DFT results

monoclinic PbMgCl$_{2}$Br$_{2}$ (Cm, #8) was studied in GLLB-SC, where its calculated smallest direct gap equals 5.622 eV.